Simulation summary

We ran ωB97M(2)//PBE0-D3(BJ) on the gas-phase reaction GaCl(OH)2 → Ga(OH)2 + Cl (remark: not checked against measurements) and found that its bond dissociation enthalpy at 298 K is 416.3 kJ/mol.
We ran r2SCAN-D4//PBE0-D3(BJ) on the gas-phase reaction In(acac) → In + acac (acac: acetylacetonato) (remark: not checked against measurements; spin-orbit coupling is treated only roughly) and found that its bond dissociation enthalpy at 298 K is 374.9 kJ/mol.
We ran PBE0-D3(BJ) on the gas-phase reaction SnEt2 → SnEt + Et and found that its bond dissociation enthalpy at 298 K is 204.3 kJ/mol and its reaction entropy at 298 K and 1 bar is 182 J/(mol K).
We ran PBE0-D3(BJ) on the gas-phase reaction Zn(CH2SiMe3)Cl → ZnCl + CH2SiMe3 (remark: the same calculation in ωB97M-V missed its lab check) and found that its bond dissociation enthalpy at 298 K is 305.4 kJ/mol and its reaction entropy at 298 K and 1 bar is 179 J/(mol K).